DFT results

We ran r²SCAN on LiCuP2N4 [I-4] and found that its formation energy is -0.62 eV/atom.
When Li2BeTeBr2 [R3m] is calculated with r²SCAN, the formation energy is -1.27 eV/atom.